Computed values

## AlN, Li_Al–Ti_Al complex, charge +1, spin 1, about C1 symmetry, nucleus: N with 3 Al at 1.89 to 1.92 Å and 1 Li at 2.16 Å, with the most spin
r²SCAN on HSE06 geometries results
remark: the ground state is unsure; in a test radical the isotropic part was over 25% off the all-electron value
isotropic hyperfine parameter A_iso of ¹⁴N: 20.1 MHz
axial part b of the ¹⁴N hyperfine interaction (A∥ = a_iso + 2b): 16.5 MHz